Crystal, Symmetry, System, Functional, Result
ZrSrSe3, "Pnma, #62", -, r2SCAN meta-GGA, maximum first-shell bond length around strontium 3.460 angstrom
Zn2Sr2As3, "C2/m, #12", -3.6% biaxial strain in the (001) plane, r2SCAN meta-GGA, maximum first-shell bond length around strontium 3.455 angstrom; relative change in the (001) interplanar spacing 2.577 %
SrCaIrPtSn4, Amm2, -, r2SCAN meta-GGA, maximum first-shell bond length around strontium 3.627 angstrom
SrP6, "Fddd, #70", -, GGA-PBEsol, maximum first-shell bond length around strontium 3.253 angstrom
BaSr3O3, Imm2, +1% biaxial strain in the (001) plane, HSE06 hybrid DFT, maximum first-shell bond length around strontium 2.472 angstrom
Ag4Au3Sr2, "Fmmm, #69", -, r2SCAN meta-GGA, maximum first-shell bond length around strontium 3.801 angstrom
Cu3Sr2O5, "Cmmm, #65", -1% biaxial strain in the (010) plane, r2SCAN meta-GGA, maximum first-shell bond length around strontium 2.632 angstrom; relative change in the (010) interplanar spacing 0.776 %
Au2SrBa3O, "C2/m, #12", -0.5% uniaxial strain along [010], r2SCAN meta-GGA, maximum first-shell bond length around strontium 2.495 angstrom; average transverse strain 0.160 %
PbSrBaF6, "Imm2, #44", -, HSE06 hybrid DFT, maximum first-shell bond length around strontium 2.565 angstrom